Computed values

We ran HSE06+D3 on a nanosheet of MgS2C2O6F6 (space group R-3) (1L nanosheet) and found that its computed E_g (direct) is 8.925 eV. When CaNiPN (space group P4/nmm) is calculated with hybrid DFT (HSE06), the computed bandgap is 0.00 eV. We ran HSE12 on the (11-20) Na4AgCl5 surface (space group R-3m) (slab thickness = 5.9 Å) and found that its computed bandgap is 4.43 eV. We ran BEEF-vdW on Mo substituting for Ag in Ag2CdGeS4 (space group Pmn21) (1 in 8) (remark: doubtful: it includes the strain energy of another functional's geometry) and found that its energy of substitution is 2.00 eV. We ran hybrid DFT (HSE06) on the point defect V(Pt)[0] in CuPtSb (space group F-43m) (pure-element reservoirs, 24-atom supercell) (remark: doubtful: it includes the strain energy of another functional's geometry) and found that its E_f is 1.56 eV. When NbRh (space group P2/m) is calculated with DFT (r2SCAN), the average DOS within approximately ±0.2 eV of the Fermi level is 0.962 states/eV per atom. We ran DFT-PBEsol on Sb substituting for Ti in Ti2GaN (space group P63/mmc) (1 in 16) and found that its average DOS within approximately ±0.4 eV of the Fermi level is 0.455 states/eV per atom. When the (11-20) RuCu surface (space group P-6m2) (slab thickness = 6.5 Å) is calculated with DFT-PBEsol, the average DOS within approximately ±0.2 eV of the Fermi level is 0.987 states/eV per atom. We ran HSE12s on LiRhS2 (space group P-3m1) and found that its computed bandgap is 2.18 eV. When the point defect H(i)[0] in Cd7HgSe7Te (space group Cm) (pure-element reservoirs, 32-atom supercell) is calculated with r²SCAN+rVV10 (remark: doubtful: it includes the strain energy of another functional's geometry), the E_f is 1.38 eV. We ran DFT (r2SCAN) on InRhF6 (space group R-3) and found that its a is 5.039 Å and its lattice parameter c is 14.21 Å. When Ag7Al3 (space group Pmm2) is calculated with EAM (force field), the lowest q = 0 optical phonon frequency ν_opt (minus sign if imaginary) is 30.97 1/cm. We ran r²SCAN+rVV10 on a nanosheet of 1T-cobalt diselenide (2-layer-thick film) and found that its work function is 5.76 eV. We ran DFT-PBEsol on the point defect V(Ba)[0] in Ba2Pd6GeAs (space group R-3m) (30-atom simulation cell) and found that its average outward displacement of the defect's nearest neighbors is -0.047 Å and its maximum host-atom displacement is 0.473 Å. When the (010) MgPb2SSe2 surface (space group Imm2) (slab thickness = 11.8 Å) is calculated with DFT (r2SCAN), the VBM depth below vacuum is 4.37 eV. We ran DFT-PBEsol on the (11-20) surface of Pb4SnS2Se3 (space group R-3m) (8.5 Å film) and found that its VBM depth below vacuum is 4.43 eV.